Simulation summary

Calculations on diffusion of the pair of substitutional Ta and a vacancy on Si sites along the (112)[1-10] symmetric tilt grain boundary in C11b MoSi2 with GGA-PBEsol (remark: not checked against measurements) yield a segregation energy from the same defect in bulk MoSi2 (negative if bound) of -2.83 eV.